crystal & case & functional & remark & energy of the segregated solute minus that of the solute on a substitutional site in bulk Ru [eV] \\
\hline
Sn solute at the Ru(0001)∥BLG coincidence-lattice interface & substituting for Ru 3.3 Å from the interface plane, one solute atom per 0.82 nm², matched at 13:16 surface cells, rotated by 13.9°, graphene strained by -1% and -1% & r²SCAN+rVV10 & not checked against measurements; an idealized interface, with no sites tried inside the graphene & -0.09 \\
Ag at the Σ13 (31-40)[0001] symmetric tilt grain boundary in hcp Ru & substituting for Ru 2.2 Å from the boundary plane, one solute atom per 0.83 nm² & DFT-r2SCAN & this method missed its lab check & -0.59 \\